Calculated properties

Q: What does rev-vdW-DF2 give for the reaction of adsorbed RuF₂ with adsorbed H to form adsorbed RuF and adsorbed HF on the (110) surface of CsCl-structured RuSi terminated by both Ru and Si (remark: this method missed its lab check)?
A: The E_TS − E_IS, with the reactants adsorbed separately as the initial state is 0.72 eV.

Q: What does rev-vdW-DF2 give for the reaction Ir(C2H4)2(acac)* + O* → Ir(C2H4)2* + CH3C(O)2CHC(CH3)O* on Ir(211) (acac: acetylacetonate) (remark: this method missed its lab check; only an estimate, as no saddle converged)?
A: The E_TS − E_IS, with the reactants adsorbed separately as the initial state is 2.09 eV.

Task: estimate the rev-vdW-DF2 result for the reaction Rh(acac)(cod)* + H* → Rh(cod)* + Hacac* on Rh(111) (Hacac: acetylacetone (enol), acac: acetylacetonate, cod: 1,5-cyclooctadiene) (remark: this method missed its lab check; the path may rise further; a lower path, on which other bonds change too, may exist; only an estimate, as no saddle converged).
Answer: E_TS − E_IS, with the reactants adsorbed separately as the initial state 1.55 eV

Task: estimate the RPBE//rev-vdW-DF2 result for the surface step Si₂H₆* + Cl* → SiH₃SiH₂* + HCl* on the Co/Si-terminated (100) face of CoSi.
Answer: E_TS − E_IS, with the reactants adsorbed separately as the initial state 0.86 eV

Task: estimate the r2SCAN+rVV10//rev-vdW-DF2 result for the reaction of adsorbed SiH₄ with adsorbed F to form adsorbed SiH₃ and adsorbed HF on the Si-terminated (112) surface of MoSi₂ in the tetragonal structure (remark: the same calculation in rev-vdW-DF2 missed its lab check).
Answer: E_TS − E_IS, with the reactants adsorbed separately as the initial state 2.02 eV

Task: estimate the rev-vdW-DF2 result for the reaction CuCl* + Al* → AlCl* + Cu* on Cu(111) (remark: this method missed its lab check; the saddle is only one stage's, and another may be higher; a lower minimum lies just before the saddle; DFT didn't follow the whole path; the top lies below the separated reactants or products).
Answer: E_TS − E_IS, with the reactants adsorbed separately as the initial state -0.21 eV

Task: estimate the RPBE//rev-vdW-DF2 result for the reaction of adsorbed TiCl₂ with adsorbed H to give adsorbed TiCl and adsorbed HCl on Al-terminated γ-TiAl(110) (remark: may include the slab's own magnetism).
Answer: E_TS − E_IS, with the reactants adsorbed separately as the initial state 2.17 eV

Task: estimate the rev-vdW-DF2 result for the reaction CH₂CHCCH* + O* → CHCHCCH* + OH* on the Mo(110) surface (remark: this method missed its lab check).
Answer: E_TS − E_IS, with the reactants adsorbed separately as the initial state 1.40 eV

Q: What does rev-vdW-DF2 give for the reaction RuCl₄* + Zn* → RuCl₃* + ZnCl* on the Ru(0001) surface (remark: this method missed its lab check; the saddle is only one stage's, and another may be higher; a lower path, on which other bonds change too, may exist; DFT didn't follow the whole path)?
A: The E_TS − E_IS, with the reactants adsorbed separately as the initial state is 0.83 eV.

Task: estimate the r2SCAN+rVV10//rev-vdW-DF2 result for the reaction CHCHCO* + O* → CCHCO* + OH* on the Ni(111) surface (remark: the same calculation in rev-vdW-DF2 missed its lab check).
Answer: E_TS − E_IS, with the reactants adsorbed separately as the initial state 1.31 eV

Q: What does optB88-vdW//rev-vdW-DF2 give for the Langmuir–Hinshelwood step Al(N(CH₃)₂)3* + RuF₅* → Al(N(CH₃)₂)3F* + RuF₄* on the Al-terminated RuAl(100) slab (remark: the same calculation in rev-vdW-DF2 missed its lab check; the saddle has no imaginary mode on a rigid slab; further bonds break past the saddle)?
A: The E_TS − E_IS, with the reactants adsorbed separately as the initial state is 0.07 eV.

Q: What does r2SCAN+rVV10//rev-vdW-DF2 give for the reaction cyclo[C(CH2)CHCHCHCH]* + O* → cyclo[C(CH2)CCHCHCH]* + OH* on Pt(111) (remark: the same calculation in rev-vdW-DF2 missed its lab check)?
A: The E_TS − E_IS, with the reactants adsorbed separately as the initial state is 1.66 eV.

Q: What does r2SCAN+rVV10//rev-vdW-DF2 give for the *Al(N(CH₃)₂)2 + *ScI₃ → *Al(N(CH₃)₂)2I + *ScI₂ step over the Al–Sc-terminated Al₃Sc (111) facet (remark: the same calculation in rev-vdW-DF2 missed its lab check)?
A: The E_TS − E_IS, with the reactants adsorbed separately as the initial state is 0.98 eV.

Q: What does optB88-vdW//rev-vdW-DF2 give for the surface step NH₃* + Cl* → NH₂* + HCl* on the Ni/Si-terminated (111) face of NiSi (remark: the same calculation in rev-vdW-DF2 missed its lab check)?
A: The E_TS − E_IS, with the reactants adsorbed separately as the initial state is 1.37 eV.

Q: What does rev-vdW-DF2 give for the W(110) surface reaction step WBr₅(s) + BH₂(s) → WBr₄(s) + BH₂Br(s), with (s) denoting an adsorbed surface species (remark: this method missed its lab check; only an estimate, as no saddle converged)?
A: The E_TS − E_IS, with the reactants adsorbed separately as the initial state is 0.20 eV.

Task: estimate the r2SCAN+rVV10//rev-vdW-DF2 result for MoO(NH₂)(OH)* + H* → MoO(NH₂)* + H₂O* on the Mo/N-terminated β-Mo₂N(001) surface (remark: the same calculation in rev-vdW-DF2 missed its lab check; the saddle is only one stage's, and another may be higher; a much lower path may exist; DFT didn't follow the whole path).
Answer: E_TS − E_IS, with the reactants adsorbed separately as the initial state 1.82 eV

Q: What does rev-vdW-DF2 give for the reaction Al(C2H5)2* + TaBr5* → Al(C2H5)2Br* + TaBr4* on Al-terminated Al3Ta(110) (remark: this method missed its lab check; a lower minimum lies just before the saddle; the top lies below the separated reactants or products)?
A: The E_TS − E_IS, with the reactants adsorbed separately as the initial state is -0.10 eV.

Q: What does r2SCAN+rVV10//rev-vdW-DF2 give for the reaction NH3* + Cl* → NH2* + HCl* on Co/Si-terminated CoSi2(110) (remark: the same calculation in rev-vdW-DF2 missed its lab check)?
A: The E_TS − E_IS, with the reactants adsorbed separately as the initial state is 1.34 eV.